Formula, Space group, Theory, Volume [Å³ per atom]
LaYCuZn, P4mm, WC, 22.4